First-principles data

SevenNet-0 (machine-learned potential) gives HfTiPb2O6 (Pmm2, orthorhombic) (remark: without LO-TO splitting) a highest Γ-point phonon frequency of 686 cm-1.